Crystal & System & Functional & Length of the reacting C–H bond in the transition-state structure [angstrom] & Length of the reacting H–Ru bond in the transition-state structure [angstrom] & Length of the reacting C–Ru bond in the transition-state structure [angstrom] \\
\hline
bare ruthenium(0001) & reaction Ru(C6H6)(chd) → C12H13Ru* + H* (by C-H scission; Ru(C6H6)(chd) = (benzene)(1,3-cyclohexadiene)ruthenium) at a full inhibitor layer of bis(dimethylamino)dimethylsilane (bound by SiMe2(NMe2)2 → SiC6H17N2* + ½ H2; 1.9 per nm²), less one molecule per cell,, A = 1.57 nm² per cell & r²SCAN+rVV10 & 1.49 & 1.67 & 2.15 \\